Computed values

BEEF-vdW run on Ca6PdBi2(10-10) (P-62m, #189), t_film = 7.2 Å (remark: doubtful: it includes the strain energy of another functional's geometry) finished: surface energy = 0.54 J/m²
HISS run on Zr2N2Se(10-11) (P63/mmc, #194), t_film = 6.1 Å (remark: doubtful: it includes the strain energy of another functional's geometry) finished: surface energy = 1.63 J/m²
r2SCAN+rVV10 run on InGa2N2As (Imm2), (010) surface, 7.3 Å film finished: surface energy = 1.03 J/m²
GGA-PBEsol run on Ca2PdIn (P4/mmm), (110) surface, 7.4 Å film finished: surface energy = 0.82 J/m²
GGA-PBEsol run on MgS(101) (P42/mnm, #136), t_film = 10.5 Å finished: surface energy = 0.64 J/m²
GGA-PBEsol run on Fe2P2O7(010) (C2/m, #12), t_film = 12.0 Å finished: surface energy = 0.40 J/m²
r2SCAN+SOC run on Ti3Mo2(0001) (R-3m, #166), t_film = 4.6 Å finished: surface energy = 2.32 J/m²
MACE-MPA-0 (machine-learned potential) run on MnFeB3(001) (Cmcm, #63), t_film = 7.4 Å finished: surface energy = 2.49 J/m²
HSE run on HfZrMoZn(110) (P4mm, #99), t_film = 9.5 Å (remark: doubtful: it includes the strain energy of another functional's geometry) finished: surface energy = 2.05 J/m²
HSE run on CuO (I4/m), (100) surface, 10.3 Å film (remark: doubtful: it includes the strain energy of another functional's geometry) finished: surface energy = 0.32 J/m²
r2SCAN+rVV10 run on Ta2RuNiSi2(11-20) (R3m, #160), t_film = 10.2 Å finished: surface energy = 2.83 J/m²
mBEEF run on Cd2SnSiAs4(100) (I-4, #82), t_film = 14.9 Å (remark: doubtful: it includes the strain energy of another functional's geometry) finished: surface energy = 0.65 J/m²
PET-OMat-S (machine-learned potential) run on Ca2Pd3(110) (Cmce, #64), t_film = 9.4 Å finished: surface energy = 0.97 J/m²
HSE run on Sc3NiZn2(110) (P4/mmm, #123), t_film = 9.1 Å (remark: doubtful: it includes the strain energy of another functional's geometry) finished: surface energy = 1.40 J/m²
r2SCAN+rVV10 run on Pb4SnS5 (I4/m), (110) surface, 6.6 Å film finished: surface energy = 0.45 J/m²
r2SCAN+SOC run on TaPd (P4/mmm), (110) surface, 7.9 Å film finished: surface energy = 2.57 J/m²
DFT-LDA run on TaMo(100) (C2/m, #12), t_film = 11.9 Å (remark: doubtful: it includes the strain energy of another functional's geometry) finished: surface energy = 3.43 J/m²
GGA-PBEsol run on TaMn2Co3 (Cmmm), (010) surface, 6.2 Å film finished: surface energy = 2.59 J/m²
r²SCAN run on InGa4P4Sb (Imm2), (100) surface, 6.0 Å film finished: surface energy = 0.74 J/m²
PET-OMat-S (machine-learned potential) run on MgHfIr2(110) (Fm-3m, #225), t_film = 11.2 Å finished: surface energy = 1.91 J/m²
r2SCAN+D3(BJ)-ATM run on TiSiO4(100) (P-421m, #113), t_film = 8.7 Å finished: surface energy = 1.09 J/m²
HSE run on MgRuNiAl (F-43m), (110) surface, 8.4 Å film (remark: doubtful: it includes the strain energy of another functional's geometry) finished: surface energy = 2.00 J/m²
HSE run on Ta2Nb(100) (I4/mmm, #139), t_film = 8.2 Å (remark: doubtful: it includes the strain energy of another functional's geometry) finished: surface energy = 2.52 J/m²
PET-OMat-S (machine-learned potential) run on Heusler TmPd2Sn(110), t_film = 4.7 Å finished: surface energy = 0.85 J/m²
HSE run on Ti5Rh4Pt(101) (P4/mmm, #123), t_film = 11.4 Å (remark: doubtful: it includes the strain energy of another functional's geometry) finished: surface energy = 2.10 J/m²
r²SCAN run on HgZn3STe3(11-20) (P3m1, #156), t_film = 4.2 Å finished: surface energy = 0.13 J/m²
r²SCAN run on SrZn(001) (Pnma, #62), t_film = 12.4 Å finished: surface energy = 0.56 J/m²
PET-OMAD-S (machine-learned potential) run on YTe2(100) (P4/nmm, #129), t_film = 6.6 Å finished: surface energy = 0.65 J/m²
HSE run on CoCu(10-11) (R-3m, #166), t_film = 4.3 Å (remark: doubtful: it includes the strain energy of another functional's geometry) finished: surface energy = 1.67 J/m²
vdW-DF run on Ba3Sr(100) (C2/m, #12), t_film = 9.2 Å (remark: doubtful: it includes the strain energy of another functional's geometry) finished: surface energy = 0.50 J/m²
PET-OMAD-S+D3(BJ) (machine-learned potential) run on RhSnTe(010) (P21/c, #14), t_film = 9.9 Å finished: surface energy = 1.61 J/m²
HSE run on Ta4CoSi(101) (P4/mcc, #124), t_film = 7.7 Å (remark: doubtful: it includes the strain energy of another functional's geometry) finished: surface energy = 2.97 J/m²